First-principles data

Calculations on an O atom (bonded to 2 In, 1 Ga and 1 Zn; 3.26 Å from the defect) (the lower in coupling of 2 such) at an O vacancy holding two H (charge +2; as one H on metal and a hydroxyl; the missing O was bonded to 1 Ga and 3 Zn; nearest metals Zn at 1.8 Å, Zn at 1.9 Å, Zn at 2.7 Å, Ga at 3.1 Å and In at 3.4 Å) in non-crystalline InGaZnO4 with r2SCAN meta-GGA (remark: such values missed their lab check; a learned potential made the glass) yield an oxygen-17 quadrupolar coupling C_Q of 2.26 MHz and an EFG asymmetry parameter η of 0.79.